Within r2SCAN-D4//ωB97X-D3(BJ), the gas-phase ion-pair formation e⁻ + AlCl(NMe3) → AlCl⁻ + NMe3⁺ + e⁻ (remark: not checked against measurements) is found to have a minimum energy thermochemically required for the reaction at 0 K of 7.81 eV.

the gas-phase dissociative electron attachment e⁻ + SiHMe3 → SiMe3 + H⁻ was studied in r2SCAN-D4//ωB97X-D3(BJ) (remark: not checked against measurements), where its minimum energy thermochemically required for the reaction at 0 K equals 3.13 eV.

Within ωB97M-V//ωB97X-D3(BJ), the WHCl₄ + Cl⁻ channel of DEA to gaseous WHCl₅ (remark: not checked against measurements) is found to have a minimum energy thermochemically required for the reaction at 0 K of -1.53 eV.

Within ωB97M-V//ωB97X-D3(BJ), the gas-phase ion-pair formation e⁻ + HfF4(SMe2) → HfF3(SMe2)⁺ + F⁻ + e⁻ (remark: not checked against measurements) is found to have a minimum energy thermochemically required for the reaction at 0 K of 9.34 eV.

Within B2GP-PLYP-D3(BJ)//ωB97X-D3(BJ), the gas-phase dissociative ionization e⁻ + Si(NSi2H6) → Si⁺ + NSi2H6 + 2 e⁻ (remark: not checked against measurements) is found to have a minimum energy thermochemically required for the reaction at 0 K of 12.58 eV.

Within r2SCAN-D4//ωB97X-D3(BJ), e + Si₂Br₆ → Br + SiBr₃SiBr₂+ + 2e (dissociative ionization, gas phase) (parent molecule: hexabromodisilane) (remark: not checked against measurements) is found to have a minimum energy thermochemically required for the reaction at 0 K of 11.09 eV.

the ZrBr + Cl⁻ channel of DEA to gaseous ZrClBr was studied in r2SCAN-D4//ωB97X-D3(BJ) (remark: not checked against measurements; a ground state's spin is unsure), where its minimum energy thermochemically required for the reaction at 0 K equals 1.70 eV.

the EI fragmentation pathway MoCl + e⁻ → Mo⁺ + Cl + 2e⁻ (gas phase) was studied in r2SCAN-D4//ωB97X-D3(BJ) (remark: not checked against measurements), where its minimum energy thermochemically required for the reaction at 0 K equals 11.25 eV.

Within r2SCAN-D4//ωB97X-D3(BJ), the gas-phase dissociative ionization e⁻ + NF2Br → NF2 + Br⁺ + 2 e⁻ (remark: not checked against measurements) is found to have a minimum energy thermochemically required for the reaction at 0 K of 12.84 eV.

Within r2SCAN-D4//ωB97X-D3(BJ), the gas-phase dissociative electron attachment e⁻ + ZnEt2(PMe3) → ZnEt(PMe3)⁻ (as loosely held pieces) + C2H5 (remark: not checked against measurements) is found to have a minimum energy thermochemically required for the reaction at 0 K of 2.00 eV.

the AsI₂ + O⁻ channel of DEA to gaseous AsOI₂ was studied in r2SCAN-D4//ωB97X-D3(BJ) (remark: not checked against measurements), where its minimum energy thermochemically required for the reaction at 0 K equals 2.17 eV.

the PHCl + Cl⁺ + 2e⁻ channel in the electron ionization of gas-phase PHCl₂ was studied in r2SCAN-D4//ωB97X-D3(BJ) (remark: not checked against measurements), where its minimum energy thermochemically required for the reaction at 0 K equals 16.31 eV.

Within CCSD(T)//ωB97X-D3(BJ), the gas-phase dissociative electron attachment e⁻ + Te(OH)(OMe) → Te(OH)⁻ + OCH3 (remark: not checked against measurements) is found to have a minimum energy thermochemically required for the reaction at 0 K of 0.63 eV.

Within ωB97M-V//ωB97X-D3(BJ), the gas-phase dissociative electron attachment e⁻ + Ta(NtBu)(OH)2 → Ta(NtBu)(OH)⁻ + OH (remark: not checked against measurements) is found to have a minimum energy thermochemically required for the reaction at 0 K of 4.51 eV.

the gas-phase dissociative electron attachment e⁻ + AlMe(OH)2 → AlMe(OH)⁻ + OH was studied in PBE0-D3(BJ)//ωB97X-D3(BJ) (remark: not checked against measurements), where its minimum energy thermochemically required for the reaction at 0 K equals 4.35 eV.

the gas-phase ion-pair formation e⁻ + BMe2(NH2) → BMe(NH2)⁺ + CH3⁻ + e⁻ was studied in CCSD(T)//ωB97X-D3(BJ) (remark: not checked against measurements), where its minimum energy thermochemically required for the reaction at 0 K equals 10.49 eV.

the gas-phase dissociative ionization e⁻ + SiH2(SMe2) → SiH(SMe2)⁺ + H + 2 e⁻ was studied in ωB97M-V//ωB97X-D3(BJ) (remark: not checked against measurements), where its minimum energy thermochemically required for the reaction at 0 K equals 9.44 eV.

Within ωB97M-V//ωB97X-D3(BJ), the gas-phase ion-pair dissociation e⁻ + PFBr₂ → PFBr⁺ + Br⁻ + e⁻ (remark: not checked against measurements) is found to have a minimum energy thermochemically required for the reaction at 0 K of 8.01 eV.

the gas-phase dissociative ionization e⁻ + SiH3Me → SiH2Me + H⁺ + 2 e⁻ was studied in r2SCAN-D4//ωB97X-D3(BJ) (remark: not checked against measurements), where its minimum energy thermochemically required for the reaction at 0 K equals 17.35 eV.

the gas-phase dissociative electron attachment e⁻ + LaCl2(NEtMe) → LaCl2⁻ + NEtMe was studied in B2GP-PLYP-D3(BJ)//ωB97X-D3(BJ) (remark: not checked against measurements), where its minimum energy thermochemically required for the reaction at 0 K equals 2.53 eV.

the gas-phase ion-pair formation e⁻ + HfCl2(NMe2)2 → HfCl(NMe2)2⁺ + Cl⁻ + e⁻ was studied in ωB97M-V//ωB97X-D3(BJ) (remark: not checked against measurements), where its minimum energy thermochemically required for the reaction at 0 K equals 7.91 eV.

the gas-phase dissociative electron attachment e⁻ + GeMe3(tBu) → GeMe3 + tBu⁻ was studied in ωB97M-V//ωB97X-D3(BJ) (remark: not checked against measurements), where its minimum energy thermochemically required for the reaction at 0 K equals 3.22 eV.

Within ωB97M-V//ωB97X-D3(BJ), the gas-phase electron-impact dissociative ionization CF₃CHFCHF₂ + e⁻ → CHF₂⁺ + CF₃CHF + 2e⁻ (parent molecule: 1,1,1,2,3,3-hexafluoropropane) is found to have a minimum energy thermochemically required for the reaction at 0 K of 12.51 eV.

the H-loss channel forming MoHF₄⁻ in DEA to gaseous MoH₂F₄ was studied in CCSD(T)//ωB97X-D3(BJ) (remark: not checked against measurements), where its minimum energy thermochemically required for the reaction at 0 K equals -1.64 eV.